Computed values

r2SCAN+rVV10 run on α-cristobalite SiO2(101) with 4.9 single silanols per nm², Cl atom (bonded to Hf; accepting an H bond from O; Cl-Hf 2.37 Å; one of 2 alike) of intact adsorbed HfCl4, coverage 0.61 per nm² finished: accepted H-bond length (H···acceptor, O donor) = 2.44 Å, vertical distance above the highest heavy atom of the adsorbate-free surface = 1.6 Å